DFT results

| Compound | Symmetry | Case | lab value | Functional | Result |
|---|---|---|---|---|---|
| K3LuV2O8 | P-3m1 | - | - | PBE+U | magnetization M 0.00 μ_B/atom |
| cobalt(II) chloride (CoCl2) | - | 2D slab, +4% uniaxial strain along the shortest lattice vector, other dimensions fixed | - | LDA (VWN)+U | highest spin moment of any atom 2.669 μ_B |
| zinc blende cadmium sulphide | F-43m | - | CdS (P63mc): shear modulus = 15 GPa, Young's modulus = 45 GPa | DFT (PBE) | GH 17.35 GPa; VRH Young's modulus 46.99 GPa; second-order elastic constant C11 66.84 GPa; second-order elastic constant C12 47.38 GPa; second-order elastic constant C44 25.54 GPa |
| PbHgSe2 | - | sheet, +1.5% biaxial strain in its plane | - | GLLB-SC | theoretical band gap 0.55 eV |